Simulation summary

RPBE ΔSCF on r2SCAN+rVV10 geometries gives a surface Ta atom (bonded to 3 N, and to N of the adsorbate; 0.1 Å above the adsorbate-free surface's top heavy atom) beside reacted SiMe2(NMe2)2 (split into C4H12NSi (on Ta) and C2H6N (on Ta)) on bare θ-TaN(0001), ending in Ta (1.12 nm⁻² coverage) (remark: its lab check passed, but had no case like this; the surface is metastable, as it has a lower form; its calibration, in a metal, may not carry over; other products may be lower) a binding energy of the Ta 4f7/2 photoemission line (zero at the Fermi level, calibrated using one measured line) of 22.68 eV.

r2SCAN ΔSCF on r2SCAN+rVV10 geometries predicts that a surface Ta atom (bonded to 10 Ta, and to 2 F of the adsorbate; 0.3 Å above the adsorbate-free surface's top heavy atom; one of 2 alike) beside reacted MoF6 (split into F4Mo (on Ta) and 2 × F (on Ta)) on clean Ta(110) (0.81 nm⁻² coverage) (remark: its lab check passed, but had no case like this; other products may be lower) has a binding energy of the Ta 4f7/2 photoemission line (zero at the Fermi level, calibrated using one measured line) of 22.78 eV, a ΔBE(Ta 4f7/2) vs. the substrate peak of 1.22 eV, an initial-state component of the Ta 4f7/2 binding energy shift with respect to the substrate line of 1.30 eV and a final-state (screening) contribution to the Ta 4f7/2 binding energy shift from the substrate line of -0.08 eV.

r2SCAN ΔSCF on r2SCAN+rVV10 geometries predicts that a Ta atom (bonded to 5 N, and to O of the surface) of intact adsorbed Ta(NMe2)5 on bare monoclinic-phase ZrO<sub>2</sub> (-111) substrate (0.75 nm⁻² coverage) (remark: its lab check passed, but had no case like this; partly dissociated, with a bond stretched by over 18%; its calibration, in a metal, may not carry over; less sure for a transition metal in a compound) has a Ta 4f7/2 core ionization energy (relative to the vacuum level of the surface with no adsorbate, calibrated using one experimental peak) of 30.22 eV.